## A-type La2O3, silicon-on-lanthanum substitution adjacent to the oxygen self-interstitial, charge 0, spin 1/2, about C1 symmetry, nucleus: La with 7 O at 2.35 to 2.74 Å, 2.64 Å from the atom with the most spin, mean of 2 alike
PBEsol on HSE06 geometries results
remark: this charge is never the stable one
net spin within the atom's Voronoi cell: -0.001 electrons

## α-quartz SiO2, zirconium-on-silicon substitution adjacent to a zirconium-on-silicon substitution, charge +1, spin 1/2, about C1 symmetry, nucleus: Si with 4 O at 1.61 Å, 4.24 Å from the atom with the most spin
PBEsol on HSE06 geometries results
net spin within the atom's Voronoi cell: 0.000 electrons

## 4H-SiC (P63mc), scandium-on-silicon substitution adjacent to silicon on the carbon site, 4H polytype, charge 0, spin 1/2, on the quasi-cubic site of C and the quasi-cubic site of Si, about C3v symmetry, nucleus: C with 4 Si at 1.96 to 1.99 Å and 1 Sc at 2.28 Å, 4.81 Å from the atom with the most spin
r²SCAN on HSE06 geometries results
net spin within the atom's Voronoi cell: 0.011 electrons

## diamond-cubic Ge (Fd-3m), P on Ge's site next to a vacancy of Ge, at the measured lattice, charge 0, spin 1/2, about Cs symmetry, nucleus: Ge with 3 Ge at 2.46 to 2.48 Å, with the most spin
PBEsol on HSE06 geometries results
remark: probably depends on the cell's size; sensitive to the k-mesh
net spin within the atom's Voronoi cell: 0.205 electrons

## diamond cubic Si (Fd-3m), Se on Si's site next to interstitial Cl, charge 0, spin 1/2, about Cs symmetry, nucleus: Si with 4 Si at 2.35 to 2.36 Å, 4.65 Å from the atom with the most spin, mean of 2 alike
HSE06 results
remark: probably depends on the cell's size; sensitive to the k-mesh
net spin within the atom's Voronoi cell: 0.004 electrons
spin-up minus spin-down s occupation in the atom's PAW sphere: 0.002 electrons

## β-Si3N4 (P63/m), Os on Si's site, charge +2, spin 1, about Cs symmetry, nucleus: Si with 4 N at 1.71 to 1.79 Å, 3.1 Å from the atom with the most spin, mean of 2 alike
HSE06 results
remark: the ground state is unsure
net spin within the atom's Voronoi cell: 0.010 electrons
spin-up minus spin-down s occupation in the atom's PAW sphere: 0.001 electrons
p-projected spin magnetization within the atom's PAW sphere: 0.002 electrons
d-orbital spin population in the atom's PAW sphere: 0.004 electrons

## orthorhombic HfO2 (Pca21), tungsten-on-hafnium substitution, charge 0, spin 1, about C1 symmetry, nucleus: W with 7 O at 2.04 to 2.25 Å, part of the defect and with the most spin
PBEsol on HSE06 geometries results
remark: the electron may be partly the host's own
net spin within the atom's Voronoi cell: 1.405 electrons

## zinc blende Si0.5Ge0.5, phosphorus-on-germanium substitution adjacent to an antimony-on-silicon substitution, an ordered alloy, charge +1, spin 1/2, about C3v symmetry, nucleus: Ge with 4 Si at 2.39 to 2.40 Å, 8.19 Å from the atom with the most spin, mean of 3 alike
PBEsol on HSE06 geometries results
net spin within the atom's Voronoi cell: 0.015 electrons